DFT results

At the rev-vdW-DF2//r2SCAN+rVV10 level, the reaction Hf* + 4 F* + 4 H2(g) → Hf vacancy + HfH4(g) + 4 HF(g) at a top Hf atom (originally bonded to 6 F; already out on the surface, 6.3 Å from its lattice site) on surface-fluorinated monoclinic HfO2(-111) (F coverage: 18.3 atoms/nm²) (in a rebuilt form of the surface, 1.31 nm² cell) (remark: r2SCAN+rVV10 missed its lab check on which materials etch; the last uptake includes an O atom's return to its site; the surface has many rebuilt forms, and lower ones may exist; the surface is metastable, as it has a lower form) shows an overall reaction energy per atom removed of 11.43 eV.

At the RPBE//r2SCAN+rVV10 level, the reaction Al* + 3 F* + 3 SiBr4(g) → Al vacancy + AlBr3(g) + 3 SiFBr3(g) at a top Al atom (originally bonded to 6 F) on (01-12) surface of α-AlF3 at its hexacoordinate site (1.92 nm² cell) (remark: r2SCAN+rVV10 missed its lab check on which materials etch) shows an overall reaction energy per atom removed of 2.54 eV.